First-principles data

Formula & Symmetry & Functional & Mean distance between the N site and its first-shell neighbors [Å] \\
\hline
NS$_{3}$F & Pc, monoclinic & HSE06+D3 & 1.505 \\